First-principles data

Mo(110) (clean surface), reaction Ru(EtCp)(dmpd) → C14H19Ru* + H* (by C-H scission; Ru(EtCp)(dmpd) = (2,4-dimethylpentadienyl)(ethylcyclopentadienyl)ruthenium), supercell area of 1.12 nm²; r2SCAN+rVV10; Bader charge of the reacting Mo atom at the transition state 0.26 e; Bader charge of the reacting C atom at the transition state -0.38 e; Bader charge of the reacting H atom at the transition state -0.17 e